Calculated properties

ωB97X-D3(BJ) gives gaseous AlMe(vinyl)⁺ (singlet, cation of: methyl(vinyl)aluminium) a Hirshfeld charge on the Al atom of 0.94 e, a Hirshfeld charge on the methyl ligand of 0.02 e and a Hirshfeld charge on the vinyl ligand of 0.04 e.
ωB97X-D3(BJ) predicts that gaseous Al(O)Me⁺ (doublet, cation of: methyloxoaluminium) has a Hirshfeld charge on the Al atom of 1.08 e, a Hirshfeld charge on the O atom of -0.16 e, a Hirshfeld charge on the methyl ligand of 0.09 e, a Hirshfeld spin population on the Al atom of 0.08, a Hirshfeld spin population on the O atom of 0.93 and a Hirshfeld spin population on the methyl ligand of -0.01.
ωB97X-D3(BJ) predicts that gaseous AlMe3(NCMe)⁺ (doublet, cation of: (acetonitrile)trimethylaluminium) has a Hirshfeld charge on the Al atom of 0.57 e, a least positive Hirshfeld charge on one methyl ligand of -0.11 e, a most positive Hirshfeld charge on one methyl ligand of 0.25 e, a Hirshfeld charge on the acetonitrile ligand of 0.40 e, a Hirshfeld spin population on the Al atom of 0.12 and a lowest Hirshfeld spin population on one methyl ligand of 0.05.
ωB97X-D3(BJ) predicts that gaseous AlCl2(SMe)⁺ (doublet, cation of: dichloro(methanethiolato)aluminium) has a Hirshfeld charge on the Al atom of 0.63 e, a Hirshfeld charge on each Cl atom of -0.08 e, a Hirshfeld charge on the methanethiolato ligand of 0.54 e, a Hirshfeld spin population on the Al atom of 0.04, a Hirshfeld spin population on each Cl atom of 0.01 and a Hirshfeld spin population on the methanethiolato ligand of 0.95.
ωB97X-D3(BJ) predicts that gaseous AlH2Br⁺ (doublet, cation of: bromodihydridoaluminium) has a Hirshfeld charge on the Al atom of 0.79 e, a least positive Hirshfeld charge on one H atom of -0.04 e, a most positive Hirshfeld charge on one H atom of 0.03 e, a Hirshfeld charge on the Br atom of 0.22 e, a Hirshfeld spin population on the Al atom of 0.14 and a lowest Hirshfeld spin population on one H atom of 0.02.
ωB97X-D3(BJ) predicts that gaseous AlCl2(NHtBu) (name: (tert-butylamido)dichloroaluminium) has a Hirshfeld charge on the Al atom of 0.54 e, a Hirshfeld charge on each Cl atom of -0.21 e and a Hirshfeld charge on the tert-butylamido ligand of -0.13 e.
ωB97X-D3(BJ) predicts that gaseous Al(acac)2 (name: bis(acetylacetonato)aluminium) has a Hirshfeld charge on the Al atom of 0.60 e, a least positive Hirshfeld charge on one acetylacetonato ligand of -0.63 e, a most positive Hirshfeld charge on one acetylacetonato ligand of 0.02 e, a Hirshfeld spin population on the Al atom of 0.02, a lowest Hirshfeld spin population on one acetylacetonato ligand of 0.01 and a highest Hirshfeld spin population on one acetylacetonato ligand of 0.97.
ωB97X-D3(BJ) gives gaseous AlCl2(OSiH3)⁺ (doublet, cation of: dichloro(siloxo)aluminium) a Hirshfeld charge on the Al atom of 0.69 e, a Hirshfeld charge on each Cl atom of -0.11 e, a Hirshfeld charge on the siloxo ligand of 0.51 e, a Hirshfeld spin population on the Al atom of 0.01, a Hirshfeld spin population on each Cl atom of 0.00 and a Hirshfeld spin population on the siloxo ligand of 0.97.
ωB97X-D3(BJ) gives gaseous AlCl3(C2H4) (name: trichloro(ethylene)aluminium) a Hirshfeld charge on the Al atom of 0.43 e, a Hirshfeld charge on each Cl atom of -0.22 e and a Hirshfeld charge on the ethylene ligand of 0.21 e.
ωB97X-D3(BJ) predicts that gaseous Al(SiH3)Cl⁺ (singlet, cation of: chloro(silyl)aluminium) has a Hirshfeld charge on the Al atom of 0.76 e, a Hirshfeld charge on the silyl ligand of 0.28 e and a Hirshfeld charge on the Cl atom of -0.05 e.
ωB97X-D3(BJ) gives gaseous AlMeCl (name: chloro(methyl)aluminium) a Hirshfeld charge on the Al atom of 0.39 e, a Hirshfeld charge on the methyl ligand of -0.15 e, a Hirshfeld charge on the Cl atom of -0.24 e, a Hirshfeld spin population on the Al atom of 0.77, a Hirshfeld spin population on the methyl ligand of 0.15 and a Hirshfeld spin population on the Cl atom of 0.08.
ωB97X-D3(BJ) gives gaseous AlH(NEtMe2)⁺ (doublet, cation of: (ethyldimethylamine)hydridoaluminium) a Hirshfeld charge on the Al atom of 0.52 e, a Hirshfeld charge on the lone H on the central Al of -0.11 e, a Hirshfeld charge on the ethyldimethylamine ligand of 0.59 e, a Hirshfeld spin population on the Al atom of 0.78, a Hirshfeld spin population on the lone H on the central Al of 0.11 and a Hirshfeld spin population on the ethyldimethylamine ligand of 0.11.